According to r2SCAN meta-GGA, Ba2GeSiZn2 (P-6m2, no. 187) has a mean atomic volume of 27 Å³/atom.

According to r²SCAN+rVV10, C28H22CuN4O6 (P-1) has a mean atomic volume of 10 Å³/atom.

At the r2SCAN meta-GGA level, Pd9CuSn2 (P4/mmm) shows a mean atomic volume of 15 Å³/atom.

At the r2SCAN meta-GGA level, LaMg9Zn2 (I41/amd) shows a mean atomic volume of 22 Å³/atom.

At the r2SCAN meta-GGA level, MoPtRhRu (Pmmm, no. 47) shows a mean atomic volume of 14 Å³/atom.

At the r2SCAN meta-GGA level, CaCuLaSn (F-43m, no. 216) shows a mean atomic volume of 27 Å³/atom.

At the r2SCAN meta-GGA level, Sc3CuZn2 (Cmmm) shows a mean atomic volume of 18 Å³/atom.

At the r²SCAN+U level, O6Si2VZn (C2/c, no. 15) shows a mean atomic volume of 11 Å³/atom.